r²SCAN run on PbZrO4 (I41/a) finished: atomic volume = 12.2 A^3/atom
r²SCAN run on Y3Ni4Ga4 (Immm) finished: shear modulus G = 32 GPa, elastic modulus (E) = 88 GPa
r2SCAN+U+rVV10 run on PbMn2Cl6 (P-31m), (20-21) surface finished: γ_surf = 0.36 J/m^2
r2SCAN with the gap of HSE06, with independent particles run on ZrSnO4 (Cmmm) finished: max. principal RI (λ = 450 nm) = 2.14
r²SCAN run on Ta3S4 (P63/m) finished: theoretical density = 8.30 g cm⁻³, signed distance to the hull of all other phases (positive above) = 22 meV atom⁻¹, cohesive energy of the solid = 6.24 eV/atom, N(EF) = 0.44 per eV per atom
r2SCANh run on Ca2Sn3O8 (C2/m) finished: atomic volume = 13.7 A^3/atom
HSE run on PbAuO2 (P-1) finished: calculated energy band gap = 1.28 eV
HSE run on magnesium orthotellurate (R-3) finished: heat of formation = -2.18 eV/atom
r2SCAN+rVV10 run on TaSb3O7 (P-1) finished: shear modulus G = 35 GPa, elastic modulus (E) = 89 GPa
HSE06+D3 run on Cu2ZnGeTe4 (I-4) finished: calculated min. direct gap = 0.96 eV, theoretical density = 6.18 g cm⁻³, signed distance to the hull of all other phases (positive above) = -5 meV atom⁻¹ [measured: Cu2ZnGeTe4 (stannite, I-42m): density = 6.067 g/cm³ (300 K, X-ray)]
r²SCAN run on PdAu4 (C2/m) finished: atomic volume = 17.1 A^3/atom
r2SCAN+U+rVV10 run on V3Si2O8 (P21/c) finished: shear modulus G = 78 GPa, elastic modulus (E) = 197 GPa
r2SCAN+rVV10, for the best-conducting or the mean polarisation run on RhAuBi4 (P4/mmm) finished: lowest plasmon resonance energy (max-conductivity or avg. polarization) = 13.87 eV
r²SCAN run on Ag2CdGeS4 (Pna21), (100) surface finished: VBM depth below vacuum = 5.95 eV
r²SCAN run on AlB2-type hafnium diboride (P6/mmm) finished: √⟨v_F²⟩ = 10.34 10⁵ m/s, plasma frequency ωp along a = 4.92 eV, plasma frequency along the b axis = 4.92 eV, Drude plasma frequency for E ∥ c = 4.72 eV
r²SCAN run on Ta2V3Ge (P63/mmc), (11-20)-oriented surface finished: γ_surf = 2.47 J/m^2
r2SCAN+rVV10 run on Ti2Sn3O10 (Cmm2) finished: net spin moment = 0.00 μB/atom
r²SCAN run on PdCrTiO6 (P42nm) finished: theoretical density = 5.49 g cm⁻³, signed distance to the hull of all other phases (positive above) = 42 meV atom⁻¹, cohesive energy of the solid = 5.19 eV/atom
r2SCAN+rVV10 run on Li3InGe (R3m) finished: calculated energy band gap = 0.00 eV
HSE run on AgTaWO6 (Pna21) finished: heat of formation = -2.10 eV/atom
r²SCAN run on ZnCoF6 (R-3) finished: shear modulus G = 32 GPa, elastic modulus (E) = 70 GPa
r²SCAN run on LiScSi2 (Cmcm) finished: heat of formation = -0.50 eV/atom
r2SCAN, harmonic run on MnGa2 (P4/mmm) finished: phonon cutoff frequency from r2SCAN = 322 1/cm, lowest r2SCAN phonon frequency at zone-boundary points q = G/2 (negative if imaginary) = 58 1/cm, high-to-low edge ratio of the lowest-lying vibrational band gap at the r2SCAN level (1 if no gap opens) = 1, CV per unit volume at 298 K (r²SCAN, harmonic) = 2.371 MJ/(m³·K)
r²SCAN run on Hf3GaC (Cmcm), (001)-oriented surface finished: γ_surf = 2.23 J/m^2
r²SCAN run on PuB2C (R-3m) finished: shear modulus G = 124 GPa, elastic modulus (E) = 296 GPa
HSEsol run on MgP2 (Pna21) finished: net spin moment = 0.00 μB/atom
r2SCAN, from the optical spectrum run on tin ditelluride (P-3m1) finished: plasma frequency of the conduction electrons = 6.40 eV
Boltzmann equation in r2SCAN run on Tm2SiO5 (P21/c) finished: off-diagonal share of the lattice thermal conductivity at 300 K from r2SCAN Boltzmann transport = 11.87 %, ratio of maximum to minimum directional lattice thermal conductivity at 300 K from the Boltzmann transport equation with the r2SCAN functional = 2.06, smallest principal value of the lattice thermal conductivity tensor at 300 K from the Boltzmann transport equation with r²SCAN = 2.18 W/m·K, average frequency-normalised phonon linewidth at 300 K (Boltzmann transport, r2SCAN) = 2.09 %, Tr(κL)/3 (r2SCAN, T = 300 K) = 3.58 W/m·K
r²SCAN run on Ta5GeSi2 (I4/mcm) finished: atomic volume = 16.0 A^3/atom
r²SCAN run on TiMo3 (Immm) finished: atomic volume = 15.6 A^3/atom
HSE run on Cd(NH2)I (Pnma) finished: calculated min. direct gap = 3.56 eV
r²SCAN run on Li5NbO5 (C2/m), (010)-oriented surface finished: VBM depth below vacuum = 5.73 eV